Calculated properties

Ba13 Nb14 O42 [P-1, #2]
functional: HSE06
calculated density: 6.62 g/cc
ΔE vs. competing phases: 17 meV per atom

O1 Ti2 Zr1 [Cc, #9]
functional: r²SCAN
calculated density: 5.59 g/cc
ΔE vs. competing phases: 85 meV per atom
atomization energy per atom: 5.95 eV atom⁻¹
N(E_F): 0.39 per eV per atom